{"compound": "Ti₃ZnAl₃Si₂", "space_group": "No. 189", "method": "TPSS", "remark": "doubtful: it includes the strain energy of another functional's geometry", "formation enthalpy [eV atom⁻¹]": -0.4}
{"compound": "NaMgAs", "space_group": "No. 129", "method": "HSE06", "formation enthalpy [eV atom⁻¹]": -0.7}
{"compound": "TiReSi", "space_group": "No. 189", "method": "BLYP", "remark": "doubtful: it includes the strain energy of another functional's geometry", "formation enthalpy [eV atom⁻¹]": -0.6}
{"compound": "Zr₃Zn", "space_group": "No. 223", "method": "TPSS", "formation enthalpy [eV atom⁻¹]": -0.1}